Computed values

When GaN2Ti (space group P4/mmm) is calculated with LDA (remark: doubtful: the cell and its end members may not have kept one structure), the alloy formation enthalpy from the Fm-3m parent compounds GaN and TiN is 164.2 meV per atom.